Simulation summary

[DFT-HSE06] hexagonal As1 Rh1 Zr1 (P-62m), (10-10) surface plane, 11.5 Å film (remark: doubtful: the cell's symmetry or starting geometry may have kept it from a lower structure): work function Φ = 3.44 eV
[HISS] hexagonal Co1 Ge1 Mn1 (P63/mmc), (10-10) surface plane, 7.0 Å film (remark: doubtful: the cells may be in different spin or electronic states, so their differences needn't come from the stated change): work function Φ = 4.66 eV